crystal, case, functional, remark, ¹⁷O NMR quadrupolar coupling parameter C_Q [MHz], η (EFG)
amorphous form of InGaZnO4, "O atom (bonded to 1 In and 2 Ga; 3.22 Å from the defect) at an O vacancy holding one H (charge -1; as H on metal; the missing O was bonded to 2 In and 1 Ga; nearest metals In at 1.9 Å, In at 2.5 Å, Ga at 3.1 Å, Ga at 3.7 Å and Ga at 3.8 Å)", DFT (r2SCAN), "such values missed their lab check; a learned potential made the glass; it may ionize in a larger cell; metals trap two of the electrons, and in HSE06 such forms are almost never as stable as charge +1", 4.78, 0.41